## Y2NiSb (Amm2)
r2SCAN results
interband ε2 at 3 eV: 7.8
interband ε2 at 5 eV: 9.3

## NiPtCu (I4mm)
r2SCAN results
interband ε2 at 3 eV: 11
interband ε2 at 5 eV: 5.2

## Sr2ZnGa (P4/mmm)
r2SCAN results
interband ε2 at 3 eV: 4.1
interband ε2 at 5 eV: 4.4

## LaZn3 (R-3m)
r2SCAN results
interband ε2 at 0.5 eV: 97
interband ε2 at 0.75 eV: 68
interband ε2 at 1 eV: 39
interband ε2 at 1.25 eV: 39
interband ε2 at 1.5 eV: 30
interband ε2 at 2 eV: 23

## La2MgNiBi (P4/mmm)
r²SCAN+rVV10 results
interband ε2 at 0.5 eV: 31
interband ε2 at 0.75 eV: 17
interband ε2 at 1 eV: 17
interband ε2 at 1.25 eV: 13
interband ε2 at 1.5 eV: 15
interband ε2 at 2 eV: 20

## BaPd2Au3 (P6/mmm)
r2SCAN results
interband ε2 at 0.5 eV: 6.4
interband ε2 at 0.75 eV: 7.4
interband ε2 at 1 eV: 20
interband ε2 at 1.25 eV: 19
interband ε2 at 1.5 eV: 23
interband ε2 at 2 eV: 13

## Ba3In2SnBi6 (P-3m1)
r²SCAN+rVV10 results
interband ε2 at 0.5 eV: 40
interband ε2 at 0.75 eV: 34
interband ε2 at 1 eV: 33
interband ε2 at 1.25 eV: 30
interband ε2 at 1.5 eV: 27
interband ε2 at 2 eV: 19

## BaSrSn6 (P-6m2)
r2SCAN results
interband ε2 at 3 eV: 17
interband ε2 at 5 eV: 5.6